CaZn7O8 in P3m1; DFT (PBEsol); V/N: 12 Å³/atom
Zr3Ti3Sn2P in P-62m; r2SCAN+SOC; V/N: 19 Å³/atom